Computed values

We ran PBEsol on a neutral vacant Cu site (Va_Cu) in Ag2 Cu1 O4 P1 [#1] (32-atom host supercell) (remark: doubtful: the cell isn't fully relaxed) and found that its net spin moment of the cell is 0.407 μB and its largest spin moment on one atom is 0.148 μB. When substitutional Nb on the Ti site (Nb_Ti) in Ge1 O8 Ti1 Zr2 [#21] (1 out of 4) is calculated with r²SCAN, the net spin moment of the cell is 1 μB and the largest spin moment on one atom is 0.299 μB. When substitutional Ni on the Zn site (Ni_Zn) (site 2 of 2) in ordered Mg0.25Zn0.75O [#12] (Ni doping level: 16.7%) is calculated with PBEsol+SOC, the net spin moment of the cell is 2.01 μB, the largest spin moment on one atom is 1.536 μB and the largest orbital moment on one atom, in size is 0.183 μB. We ran r²SCAN on substitutional Ti on the Sc site (Ti_Sc) in a sheet of scandium thiophosphate (ScPS4) (1 out of 6) and found that its net spin moment of the cell is 1 μB and its largest spin moment on one atom is 0.823 μB. When copper aluminate (CuAl2O4) [#227] is calculated with HSE06, the net spin moment of the cell is 8 μB and the largest spin moment on one atom is 0.825 μB. When substitutional Hg on the Ga site (Hg_Ga) in Co2 Ga1 Y2 [#12] (1 out of 6) is calculated with BEEF-vdW (remark: doubtful), the net spin moment of the cell is 5.04 μB. We ran r2SCAN+D3(BJ) on a neutral vacant In site (Va_In) (site 7 of 7) in As4 In7 P1 Sb2 [#160] (42-atom host supercell) (remark: doubtful: the moment doesn't fit the electron count, so bands are partly filled on this k-mesh) and found that its net spin moment of the cell is 1.889 μB and its largest spin moment on one atom is 0.521 μB. When a neutral vacant Ni site (Va_Ni) (14-fold site) in Ni6 P2 Sr1 [#123] (36-atom host supercell) is calculated with PBEsol (remark: doubtful), the net spin moment of the cell is 0.000 μB.